Calculated properties

Compound & Symmetry & Case & Method & Remark & Result & experimental value \\
\hline
BiHf2Sc2Sb & I4mm, no. 107 & - & TM & - & formation energy from the elements -0.6 eV atom⁻¹ & - \\
Al3V2 & C2/m, no. 12 & - & HSE06 & - & lowest q = 0 optical phonon frequency ν_opt (minus sign if imaginary) 192.3 1/cm & - \\
ordered GaAs0.5Sb0.5 & P-4m2, no. 115 & +1.5% equibiaxial strain in (001) & PET-OMAD-S+D3(BJ) (machine-learned potential) & - & energy difference ΔE with respect to the unstrained lattice 2.727 meV atom⁻¹; mean in-plane stress σ∥ (positive = tensile) 1.178 GPa & - \\
GaAlTeS & P3m1 & - & PET-OMAD-S+D3(BJ) (machine-learned potential) & - & C11 87.43 GPa; C12 31.11 GPa; C13 18.76 GPa; C33 49.95 GPa; C44 5.04 GPa & - \\
NaK2RbCl4 & P2/m, no. 10 & - & PBEsol & - & formation energy from the elements -1.9 eV atom⁻¹ & - \\
SnMg2GeN4 & Pmn21, no. 31 & - & HSE06 & - & calculated smallest direct gap 2.781 eV; orientationally averaged effective hole mass (harmonic average) 0.904 mₑ; Hill shear modulus 79.79 GPa; aggregate Young's modulus Y (VRH) 203.6 GPa; Hill-averaged Poisson ratio 0.276; aggregate compressional wave velocity VP 7.292 km s⁻¹ & - \\
In2SrBa2O6 & C2/m, no. 12 & - & SevenNet-0 (machine-learned potential) & without LO-TO splitting & top zone-centre optical mode 604 1/cm & - \\
Bi2S2Te & C2/m, no. 12 & +1.5% axial strain along [100] at fixed cross-section & r2SCAN+D3(BJ) & - & lowest q = 0 optical phonon frequency ν_opt (minus sign if imaginary) 42.78 1/cm & - \\
SnAgLaSr & F-43m, no. 216 & - & HSE06 & - & V/N 31 A^3/atom & - \\
Sn3CaSrO8 & Cm, no. 8 & - & rigid-ion Morse (force field) & - & shear sound speed (polycrystalline) 2.843 km s⁻¹; elastic Debye temperature θD 388.2 K & - \\
ZrS & P4/nmm & -1.6% biaxial strain in the (110) plane & TM & - & calculated energy band gap 0.0 eV & unstrained ZrS (NaCl type, Fm-3m): band gap = 0 eV (a metal, no gap) \\
ZrSi5N8 & R-3m, no. 166 & - & PBEsol & without LO-TO splitting & top zone-centre optical mode 926 1/cm & - \\
ZrMnF6 & R-3, no. 148 & - & LDA & - & net magnetization 0.6 μB per atom & - \\
Hf3Se & Cmcm, no. 63 & in the Ti3Se lattice & optPBE-vdW & - & calculated energy band gap 0.0 eV & - \\
Tl8PdNi3 & Pm-3m, no. 221 & - & PBEsol & - & bulk modulus B 69 GPa & - \\
rhombohedral Sb & R-3m & +1% biaxial strain in the (11-20) plane & HSE06 & - & lowest q = 0 optical phonon frequency ν_opt (minus sign if imaginary) 127.9 1/cm & - \\